Computed values

Task: estimate the r2SCAN meta-GGA result for La2Pt2Al (C2/c).
Answer: interband ε2 (0.5 eV) 82, interband ε2 (0.75 eV) 56, interband ε2 (1 eV) 45, interband ε2 (1.25 eV) 35, interband ε2 (1.5 eV) 27 and interband ε2 (2 eV) 16

Q: What does r²SCAN+rVV10 give for SrBi3 (C2/m)?
A: The interband ε2 (0.5 eV) is 22, the interband ε2 (0.75 eV) is 18, the interband ε2 (1 eV) is 21, the interband ε2 (1.25 eV) is 24, the interband ε2 (1.5 eV) is 27 and the interband ε2 (2 eV) is 29.

Q: What does r²SCAN+rVV10 give for EuLuAgTe3 (Cmcm)?
A: The energy above hull is 27 meV/atom, the cohesive energy is 4.27 eV/atom, the density is 7.77 g/cm³ and the formation energy with spin-orbit coupling is -1.311 eV/atom.

Task: estimate the r2SCAN meta-GGA result for LaPt (Cmcm).
Answer: electrons per atom (filled shells, La 5d) 2.1, band centre from the Fermi level (filled shells, La 5d) -2.74 eV, electrons per atom (filled shells, La 4f) 0.2, band centre from the Fermi level (filled shells, La 4f) -2.53 eV, electrons per atom (filled shells, Pt 5d) 8.9 and band centre from the Fermi level (filled shells, Pt 5d) -3.38 eV